- Ti5MoSi2 in #115: HSE06 density of states within about 0.2 eV of the Fermi energy 0.991 states/eV per atom
- ordered GaAs0.4Sb0.6 in #44, with the lattice vectors of In5As2Sb3: PBEsol density of states within about 0.2 eV of the Fermi energy 0.053 states/eV per atom
- BaPtAu4 in #65, at 1 gigapascals: optB88-vdW density of states within about 0.2 eV of the Fermi energy 0.298 states/eV per atom
- HfNb2Al in #123: PBEsol density of states within about 0.2 eV of the Fermi energy 0.940 states/eV per atom, average Fermi velocity 3.108 10⁵ m/s, arithmetic mean of the Voigt and Reuss shear moduli 60.43 GPa, modulus of elasticity (Hill average) 158.6 GPa, C11 187.3 GPa, C12 142.9 GPa
- Y3Si2 in #127, with the lattice vectors of Sc3Si2: PBEsol density of states within about 0.2 eV of the Fermi energy 0.829 states/eV per atom
- YAu2As2 in P-3m1: optB88-vdW density of states within about 0.2 eV of the Fermi energy 0.304 states/eV per atom
- BaAg2ZnSn in Imm2: HSEsol density of states within about 0.2 eV of the Fermi energy 0.295 states/eV per atom
- Heusler CeAu2In: HSE06 density of states within about 0.2 eV of the Fermi energy 0.323 states/eV per atom, spin polarization ratio near the Fermi energy -3.69 %, largest single-site spin moment (m_max) 0.957 μB
- Pt3Rh in #221, at 4 gigapascals: HSE06 density of states within about 0.2 eV of the Fermi energy 1.285 states/eV per atom, average Fermi velocity 3.960 10⁵ m/s
- Ti2GaGe3 in #38, +1.6% equibiaxial strain in (001): HSE06 (remark: doubtful: the k-mesh, or the interpolation on it, may be too coarse) density of states within about 0.2 eV of the Fermi energy 0.252 states/eV per atom
- NbPdGe in #189: AM05 density of states within about 0.2 eV of the Fermi energy 0.832 states/eV per atom
- TiCu2Al in Fm-3m: r²SCAN density of states within about 0.2 eV of the Fermi energy 0.397 states/eV per atom, average Fermi velocity 5.333 10⁵ m/s, directionally averaged bare plasma frequency 4.860 eV, direction-averaged ρλ 11.46 10⁻¹⁶ Ω m²